{"formula": "Pt2SiGe", "sg": "Pmc21", "xc": "r2SCAN+SOC", "E_f [eV/atom]": -0.53}
{"formula": "ordered Mg0.5Zn0.5ZrRh", "sg": "Imma, #74", "xc": "r2SCAN+rVV10", "E_f [eV/atom]": -0.53}
{"formula": "Hf3IrAl3Si2", "sg": "P-62m, #189", "xc": "rVV10", "E_f [eV/atom]": -0.63}
{"formula": "Pb3CdSSe3", "sg": "R3m, #160", "xc": "PBEsol", "E_f [eV/atom]": -0.52}
{"formula": "TaRhNi2", "sg": "I-4m2, #119", "xc": "LDA", "remark": "doubtful: it includes the strain energy of another functional's geometry", "E_f [eV/atom]": -0.42}
{"formula": "Hf4N3O", "sg": "Cmmm, #65", "xc": "r²SCAN", "E_f [eV/atom]": -1.99}
{"formula": "Sn5MgS4Te2", "sg": "P3m1, #156", "xc": "PBEsol", "E_f [eV/atom]": -0.35}
{"formula": "Ti5Cu3", "sg": "Im-3m, #229", "xc": "LDA", "E_f [eV/atom]": -0.01}
{"formula": "TiWAl", "sg": "Cmcm", "xc": "PET-OMat-S (machine-learned potential)", "E_f [eV/atom]": -0.15}
{"formula": "AgCu2Al2", "sg": "P3m1, #156", "xc": "PET-MAD-S 1.6 (machine-learned potential)", "E_f [eV/atom]": -0.10}
{"formula": "Ir2CoNi", "sg": "I-4m2, #119", "xc": "HSE06", "remark": "doubtful: a missing or small moment may come from starting with too little spin, or none", "E_f [eV/atom]": 0.28}
{"formula": "Ir2CoAl4", "sg": "R-3m, #166", "xc": "rev-vdW-DF2", "E_f [eV/atom]": -0.76}
{"formula": "InScAl3Sb5", "sg": "Imm2", "xc": "PBEsol", "E_f [eV/atom]": -0.14}
{"formula": "In3S", "sg": "R-3m, #166", "xc": "PET-OMAD-S (machine-learned potential)", "E_f [eV/atom]": -0.21}
{"formula": "FeRhCu4", "sg": "Amm2, #38", "xc": "MACE-MPA-0 (machine-learned potential)", "E_f [eV/atom]": 0.06}
{"formula": "TaVMoCu", "sg": "F-43m, #216", "xc": "PET-OMat-S (machine-learned potential)", "E_f [eV/atom]": 0.13}